- Ba8Sb3As (space group Amm2): WC (remark: doubtful: it includes the strain energy of another functional's geometry) Ba2As–Ba2Sb mixing energy (I4/mmm endmembers as reference) 8.318 meV atom⁻¹